Compound & Symmetry & Functional & Volume [Å³ per atom] \\
\hline
HfGe & #63 & GGA-PBEsol & 18 \\